Simulation summary

Formula & Symmetry & Functional & Result \\
\hline
Ti5Mn4 & P-3m1 & DFT (r2SCAN) & average QTAIM charge of Ti 0.92 e; average QTAIM charge of Mn -1.15 e \\
WNBr$_3$ & P$\bar{1}$ & r2SCAN+rVV10 & average QTAIM charge of W 2.31 e; average QTAIM charge of N -1.08 e; average QTAIM charge of Br -0.41 e \\
AgSbS2 & P2/c & DFT (r2SCAN) & average QTAIM charge of Ag 0.49 e; average QTAIM charge of Sb 1.23 e; average QTAIM charge of S -0.86 e \\
BaCu5As3 & Cmcm & DFT (r2SCAN) & average QTAIM charge of Ba 1.31 e; average QTAIM charge of Cu 0.17 e; average QTAIM charge of As -0.73 e \\
cubic spinel Zn$_2$GeO$_4$ & Fd$\bar{3}$m & DFT (r2SCAN) & average QTAIM charge of Zn 1.39 e; average QTAIM charge of Ge 2.43 e; average QTAIM charge of O -1.30 e \\
C$_{15}$H$_{16}$Cl$_4$S$_2$Sn & C2/c & r2SCAN+rVV10 & average QTAIM charge of Sn 1.97 e; average QTAIM charge of C -0.05 e; average QTAIM charge of H 0.07 e; average QTAIM charge of S 0.01 e; average QTAIM charge of Cl -0.61 e \\
Sr$_{10}$Fe$_{10}$O$_{29}$ & Pmmm & r2SCAN+U & average QTAIM charge of Sr 1.63 e; average QTAIM charge of Fe 1.93 e; average QTAIM charge of O -1.23 e \\
La$_2$AuAl$_2$ & C2/m & DFT (r2SCAN) & average QTAIM charge of La 1.28 e; average QTAIM charge of Au -2.25 e; average QTAIM charge of Al -0.16 e \\